- Mg5S2Se3 (I-4m2): r2SCAN calculated bandgap energy 3.35 eV
- Ca2 La1 Na1 O12 Ti4 (P-42m), +1.6% biaxial strain in the (100) plane: HSE06+D3(BJ)-ATM calculated bandgap energy 3.30 eV
- Bi1 Li2 Nb1 O6 (R3): HSE06@PBE calculated bandgap energy 2.94 eV
- Be1 Se1 Te1 Zn1 (Pmm2), +1.2% biaxial strain in the (100) plane: HSE06@PBE calculated bandgap energy 2.05 eV
- demicheleite-(Cl) (BiSCl) (Pnma): r2SCAN calculated bandgap energy 2.16 eV; vs measured: band gap = 1.89 eV (SbSI type)
- TeSO6 (R-3): GW (G0W0@PBEsol) calculated bandgap energy 2.72 eV
- CaAl2HfO6 (R32): HSE06 calculated bandgap energy 5.45 eV
- NaLiAu2Ge2 (Imm2): r2SCAN calculated bandgap energy 0.00 eV
- As2 Mo1 Nb1 (P-6m2), +2.4% shear strain between [1-100] and [11-20]: r2SCAN calculated bandgap energy 0.00 eV
- ζ-Mn2N, +1.2% uniaxial strain along [001]: PW91 calculated bandgap energy 0.00 eV
- NbRh (Pmma): PBEsol calculated bandgap energy 0.00 eV; vs measured: band gap = 0 eV (B19, a metal, no gap)
- ordered Ga0.5Al0.5P0.375As0.625 (Pm): PW91 calculated bandgap energy 1.10 eV
- Ba2 O6 Pb1 Sn1 (P4/mmm): HSEsol calculated bandgap energy 0.00 eV
- S3 Sb2, 2D sheet, +1.2% uniaxial strain along a shortest lattice vector: LDA calculated bandgap energy 0.55 eV
- rock-salt AgCl (Fm-3m): PBE calculated bandgap energy 0.90 eV; vs measured: band gap = 3.2 eV (rock-salt, 300 K, indirect)
- Al2 As1 B4 N5 (Amm2): PBE+D3(BJ) calculated bandgap energy 0.83 eV